We ran r2SCAN+rVV10 on a neutral Hf-on-Rh antisite defect (Hf_Rh) (8-fold site) in rhombohedral intermetallic Hf3Rh4In (R-3m) (32-atom cell, from the pure elements) (remark: doubtful: it includes the strain energy of another functional's geometry) and found that its formation energy E_f is 2.83 eV.

When neutral interstitial O (O_i) in tetragonal intermetallic Ta3Mo2 (P4/mmm) (40-atom cell, Ta-rich) is calculated with r2SCAN+D3(BJ), the formation energy E_f is -3.17 eV.